Ga4TeSe2S (P3m1) was studied in PET-MAD-S 1.6+D3(BJ) (machine-learned potential), where its volume equals 24.9 Å³ per atom.

AuIn4 (C2/m) was studied in PET-OMAD-S (machine-learned potential), where its volume equals 24.0 Å³ per atom.